DFT results

- MoAl5 on InP(001): DFT-r2SCAN interface energy 0.93 J/m2
- scandium dodecaboride in contact with zinc oxide (000-1): DFT-r2SCAN interface energy -1.58 J/m2
- Nb3Pb in contact with 6H-SiC(0001): DFT-r2SCAN interface energy 1.54 J/m2
- pentatitanium trisilicide in contact with silicon(110), with interfacial Bi: DFT-r2SCAN interface energy 0.98 J/m2
- HfSi2 on Si(001), with segregated Ga: DFT-r2SCAN interface energy 1.05 J/m2
- Ta3Sn on SiGe(110): DFT-r2SCAN interface energy 0.62 J/m2
- tantalum in contact with zinc oxide (000-1): DFT-r2SCAN interface energy -2.69 J/m2
- CaSn3 in contact with O-terminated diamond(111): DFT-r2SCAN interface energy -3.06 J/m2
- iridium monosilicide in contact with silicon(100), with interfacial Al: DFT-r2SCAN interface energy 1.08 J/m2
- Hf5Ga3 in contact with 4H-SiC(000-1): DFT-r2SCAN interface energy 1.35 J/m2
- scandium monoselenide in contact with AlGaN2(0001): DFT-r2SCAN interface energy -0.38 J/m2
- Cu3Se2 on Si(110): DFT-r2SCAN interface energy 0.42 J/m2